First-principles data

diffusion of the pair of substitutional As and a vacancy on Si sites along the Σ9 (221)[1-10] symmetric tilt grain boundary in diamond-cubic Si, with charge 0 by PBEsol (remark: not checked against measurements; the saddle's electronic state is unsure) -> migration barrier (along [1-10]) 1.41 eV, migration barrier in the easiest direction minus the bulk's 0.45 eV, migration barrier in the easiest direction minus the bulk's, plus the segregation energy -0.15 eV
RhAl (space group Pm-3m), Sc migration by the vacancy mechanism, on Rh's site, paired with a vacancy of Rh by RPBE on r2SCAN geometries (remark: not checked against measurements; an upper bound; activation energies built on it missed their lab check) -> migration barrier (in all three dimensions) 3.41 eV, top of the highest hop in which the guest moves (above the lowest guest-vacancy pair) 1.68 eV
AlPt (space group #198), unsupported (100) film with a thickness of 1.22 nm, made, 10-atomic-layer slab, both surfaces Al/Pt-terminated and cut 0.92 Å above the next Al/Pt layer, ordered F adlayer on the top surface at 4.2 atoms/nm² by PBEsol on rescaled r2SCAN geometries -> density of states at the Fermi level (per atom of the conductor) 0.235 states/(eV atom)
sphalerite (SZn), substitutional Sn impurity at the S site, Δμi = 0 for all elements, relative to the elemental phases by r2SCAN with HSE06 band edges (remark: not checked against measurements) -> formation energy with Fermi level in mid gap 4.95 eV, most stable charge with Fermi level in mid gap 0.00 e
amorphous In-Zn oxide (In:Zn = 1:5), O atom (bonded to 4 Zn; 3.01 Å from the defect) at interstitial H (charge -1; as H on metal; nearest metals Zn at 1.6 Å, Zn at 1.6 Å, Zn at 2.6 Å, Zn at 2.7 Å and Zn at 2.9 Å) by r2SCAN (remark: such values missed their lab check; a learned potential made the glass; the structure isn't a minimum in HSE06; usually not the lowest form at this charge; includes a lasting rearrangement of the glass) -> quadrupole coupling C_Q of ¹⁷O 3.33 MHz, field-gradient asymmetry η 0.54
an extra Ta atom in amorphous W50Si20N30, relaxed from the largest voids, mean over sites by r2SCAN (remark: a learned potential made the glass) -> Bader charge of Ta (at rest) 1.51 e, Bader volume of Ta (at rest) 13.0 Å³, magnetic moment of Ta (at rest) 0 μB, distance from Ta to its nearest atom (at rest) 2.12 Å
unsupported (001) nanosheet comprising 6 cationic layers of t-HfO2 (P42/nmc), Miller indices referred to a 3.6 × 3.6 × 5.2 Å cell, 1 NH3 adsorbed per 25 Å² surface cell on each side by r2SCAN+rVV10 (remark: not checked against measurements; the film left that phase as it relaxed, and what it became depends on the search) -> effective coordination number in cation layer 1 (counted from the surface, mean of both faces) 5.4
subsurface carbon occupying an interstitial position in Ti(0001), C coverage of 1.9 atoms/nm², most favorable site 2.15 to 4.3 Å beneath the surface by RPBE on rescaled rev-vdW-DF2 geometries (remark: the same calculation in rev-vdW-DF2 missed its lab check on pure metals; magnetic, but relaxed without spin) -> absorption energy (C taken from gaseous CH4 minus 2 H2, negative if exothermic) -0.31 eV, energy relative to C on the surface -1.13 eV